Relaxed structures from a DFT study of the reaction SiCl3* + H* → SiCl2* + HCl(g) (elimination from an adsorbed fragment; the group's Cl leaves with the other site's H, and its Si atom bonds to that site) at the two atoms of one dimer (Ge-SiCl3 and Ge-H) on otherwise H-covered Ge(001)-2×1

They can include metastable forms and reference structures, such as a clean host or a free molecule. Learned potentials proposed many of the starting structures, and made any amorphous part.

A slab (Cl3Ge112H47Si), relaxed in r2SCAN+rVV10 with the first 64 atoms held:
163
Lattice="16.001 0 0 0 16.001 0 0 0 25" pbc="T T F"
H 2 0.829 6
H 6 0.829 6
H 10.001 0.829 6
H 14.001 0.829 6
H 2 3.171 6
H 6 3.171 6
H 10.001 3.171 6
H 14.001 3.171 6
H 2 4.829 6
H 6 4.829 6
H 10.001 4.829 6
H 14.001 4.829 6
H 2 7.171 6
H 6 7.171 6
H 10.001 7.171 6
H 14.001 7.171 6
H 2 8.83 6
H 6 8.83 6
H 10.001 8.83 6
H 14.001 8.83 6
H 2 11.172 6
H 6 11.172 6
H 10.001 11.172 6
H 14.001 11.172 6
H 2 12.83 6
H 6 12.83 6
H 10.001 12.83 6
H 14.001 12.83 6
H 2 15.172 6
H 6 15.172 6
H 10.001 15.172 6
H 14.001 15.172 6
Ge 2 2 7
Ge 6 2 7
Ge 10.001 2 7
Ge 14.001 2 7
Ge 2 6 7
Ge 6 6 7
Ge 10.001 6 7
Ge 14.001 6 7
Ge 2 10.001 7
Ge 6 10.001 7
Ge 10.001 10.001 7
Ge 14.001 10.001 7
Ge 2 14.001 7
Ge 6 14.001 7
Ge 10.001 14.001 7
Ge 14.001 14.001 7
Ge 0 2 8.414
Ge 4 2 8.414
Ge 8.001 2 8.414
Ge 12.001 2 8.414
Ge 0 6 8.414
Ge 4 6 8.414
Ge 8.001 6 8.414
Ge 12.001 6 8.414
Ge 0 10.001 8.414
Ge 4 10.001 8.414
Ge 8.001 10.001 8.414
Ge 12.001 10.001 8.414
Ge 0 14.001 8.414
Ge 4 14.001 8.414
Ge 8.001 14.001 8.414
Ge 12.001 14.001 8.414
Ge 4.032 0 9.822
Ge 7.969 0 9.822
Ge 12.034 0 9.821
Ge 15.972 0 9.822
Ge 4.029 4 9.822
Ge 7.967 4.001 9.823
Ge 12.034 4 9.821
Ge 15.969 4.001 9.824
Ge 4.03 8 9.823
Ge 7.967 8.001 9.823
Ge 12.033 8 9.822
Ge 15.971 8.001 9.824
Ge 4.029 12.001 9.822
Ge 7.967 12 9.823
Ge 12.034 12.001 9.82
Ge 15.97 12 9.824
Ge 10.003 0 11.145
Ge 10.002 3.997 11.145
Ge 10 8 11.147
Ge 10.003 12.005 11.144
Ge 2.001 0 11.151
Ge 2 4.001 11.152
Ge 2 8 11.154
Ge 2 11.999 11.152
Ge 6 0 11.32
Ge 14.003 0 11.319
Ge 5.996 3.999 11.32
Ge 13.999 4.001 11.322
Ge 5.998 8.001 11.322
Ge 14 8 11.321
Ge 5.996 12.002 11.32
Ge 13.999 12 11.322
Ge 2.001 2 12.514
Ge 10.004 1.998 12.509
Ge 2.001 6 12.517
Ge 10.004 5.998 12.506
Ge 2.002 10 12.518
Ge 10.005 10.004 12.505
Ge 2.002 14 12.514
Ge 10.004 14.003 12.509
Ge 5.999 2 12.783
Ge 14.003 1.999 12.782
Ge 5.987 5.999 12.783
Ge 13.998 6.002 12.785
Ge 5.988 10.002 12.783
Ge 13.999 9.999 12.785
Ge 5.999 14.001 12.783
Ge 14.004 14.002 12.782
Ge 0.119 2 14.073
Ge 3.882 2.001 14.076
Ge 8.121 1.999 14.065
Ge 11.885 1.998 14.069
Ge 0.115 5.999 14.072
Ge 3.878 6.003 14.087
Ge 8.114 5.982 14.053
Ge 11.877 5.998 14.076
Ge 0.115 10.002 14.073
Ge 3.879 9.997 14.088
Ge 8.115 10.02 14.051
Ge 11.877 10.003 14.076
Ge 0.119 14.001 14.073
Ge 3.882 13.999 14.076
Ge 8.121 14.003 14.066
Ge 11.885 14.003 14.069
Ge 0.753 0 15.334
Ge 3.248 -0.001 15.335
Ge 8.754 0 15.33
Ge 11.249 0 15.332
Ge 0.751 4 15.336
Ge 3.248 3.999 15.341
Ge 8.757 3.992 15.332
Ge 11.249 3.995 15.332
Ge 0.742 8 15.331
Ge 3.234 7.999 15.348
Ge 8.737 8.001 15.294
Ge 11.24 8.001 15.344
Ge 0.751 12.001 15.336
Ge 3.248 12.001 15.342
Ge 8.758 12.008 15.332
Ge 11.25 12.006 15.332
H 0.216 -0.001 16.776
H 3.783 0 16.777
H 8.216 0 16.771
H 11.784 0 16.774
H 0.212 3.998 16.776
H 3.781 3.997 16.784
H 8.23 3.975 16.774
H 11.784 3.998 16.774
H 0.2 8 16.77
H 3.739 7.998 16.797
H 11.743 8.002 16.797
H 0.212 12.001 16.776
H 3.781 12.006 16.784
H 8.232 12.022 16.774
H 11.784 12.004 16.774
Si 7.606 8.011 17.382
Cl 6.367 9.646 17.518
Cl 6.391 6.361 17.554
Cl 8.865 8.04 18.995

A slab (Cl2Ge112H46Si), relaxed in r2SCAN+rVV10 with the first 64 atoms held:
161
Lattice="16.001 0 0 0 16.001 0 0 0 25" pbc="T T F"
H 2 0.829 6
H 6 0.829 6
H 10.001 0.829 6
H 14.001 0.829 6
H 2 3.171 6
H 6 3.171 6
H 10.001 3.171 6
H 14.001 3.171 6
H 2 4.829 6
H 6 4.829 6
H 10.001 4.829 6
H 14.001 4.829 6
H 2 7.171 6
H 6 7.171 6
H 10.001 7.171 6
H 14.001 7.171 6
H 2 8.83 6
H 6 8.83 6
H 10.001 8.83 6
H 14.001 8.83 6
H 2 11.172 6
H 6 11.172 6
H 10.001 11.172 6
H 14.001 11.172 6
H 2 12.83 6
H 6 12.83 6
H 10.001 12.83 6
H 14.001 12.83 6
H 2 15.172 6
H 6 15.172 6
H 10.001 15.172 6
H 14.001 15.172 6
Ge 2 2 7
Ge 6 2 7
Ge 10.001 2 7
Ge 14.001 2 7
Ge 2 6 7
Ge 6 6 7
Ge 10.001 6 7
Ge 14.001 6 7
Ge 2 10.001 7
Ge 6 10.001 7
Ge 10.001 10.001 7
Ge 14.001 10.001 7
Ge 2 14.001 7
Ge 6 14.001 7
Ge 10.001 14.001 7
Ge 14.001 14.001 7
Ge 0 2 8.414
Ge 4 2 8.414
Ge 8.001 2 8.414
Ge 12.001 2 8.414
Ge 0 6 8.414
Ge 4 6 8.414
Ge 8.001 6 8.414
Ge 12.001 6 8.414
Ge 0 10.001 8.414
Ge 4 10.001 8.414
Ge 8.001 10.001 8.414
Ge 12.001 10.001 8.414
Ge 0 14.001 8.414
Ge 4 14.001 8.414
Ge 8.001 14.001 8.414
Ge 12.001 14.001 8.414
Ge 4.031 0 9.822
Ge 7.968 0 9.821
Ge 12.033 0 9.821
Ge 15.97 0 9.822
Ge 4.029 3.999 9.82
Ge 7.967 4 9.82
Ge 12.034 3.999 9.82
Ge 15.972 4 9.82
Ge 4.033 8 9.825
Ge 7.975 8.001 9.829
Ge 12.026 8 9.83
Ge 15.968 8.001 9.825
Ge 4.029 12.001 9.82
Ge 7.967 12.002 9.82
Ge 12.034 12.001 9.82
Ge 15.972 12.002 9.82
Ge 2 0 11.149
Ge 10.001 0 11.143
Ge 2 4 11.15
Ge 10.001 3.995 11.142
Ge 10.001 12.006 11.142
Ge 2 8.001 11.15
Ge 10 8.001 11.174
Ge 2 12.001 11.15
Ge 5.999 0 11.319
Ge 14.002 0 11.319
Ge 5.998 3.996 11.315
Ge 14.004 3.996 11.315
Ge 6.004 8.001 11.326
Ge 13.997 8.001 11.326
Ge 5.997 12.005 11.315
Ge 14.004 12.005 11.315
Ge 2 2 12.512
Ge 10.001 1.998 12.504
Ge 1.999 6 12.513
Ge 10 5.988 12.524
Ge 2 10.001 12.513
Ge 10 10.014 12.525
Ge 2 14.001 12.513
Ge 10.001 14.004 12.504
Ge 6 1.999 12.781
Ge 14.002 1.999 12.78
Ge 5.991 5.992 12.78
Ge 14.009 5.992 12.78
Ge 5.991 10.01 12.78
Ge 14.009 10.009 12.781
Ge 5.999 14.002 12.781
Ge 14.002 14.002 12.78
Ge 0.118 2 14.072
Ge 3.882 2 14.072
Ge 8.121 1.996 14.064
Ge 11.88 1.995 14.063
Ge 0.12 5.999 14.075
Ge 3.879 5.999 14.075
Ge 8.108 5.957 14.075
Ge 11.892 5.957 14.075
Ge 0.12 10.002 14.075
Ge 3.879 10.002 14.075
Ge 8.108 10.045 14.075
Ge 11.893 10.045 14.076
Ge 0.118 14.001 14.072
Ge 3.882 14.001 14.072
Ge 8.121 14.006 14.064
Ge 11.88 14.006 14.064
Ge 0.752 0 15.333
Ge 3.248 0 15.333
Ge 8.753 0.001 15.326
Ge 11.248 0 15.327
Ge 0.752 3.998 15.335
Ge 3.247 3.998 15.335
Ge 0.752 8 15.335
Ge 3.248 8 15.335
Ge 8.683 8.001 15.272
Ge 11.316 8.001 15.272
Ge 0.753 12.003 15.335
Ge 3.247 12.003 15.336
Ge 8.754 3.973 15.354
Ge 11.248 3.973 15.353
Ge 8.753 12.029 15.354
Ge 11.248 12.029 15.354
H 0.216 -0.001 16.774
H 3.784 0 16.774
H 8.214 0 16.767
H 11.787 0.001 16.767
H 0.215 3.997 16.777
H 3.784 3.999 16.776
H 8.2 3.959 16.786
H 11.801 3.959 16.786
H 0.216 8 16.776
H 3.785 8.001 16.776
H 0.215 12.002 16.777
H 3.784 12.004 16.777
H 8.199 12.043 16.786
H 11.801 12.044 16.787
Si 9.998 8.002 17.219
Cl 10.003 6.324 18.406
Cl 10.001 9.684 18.402
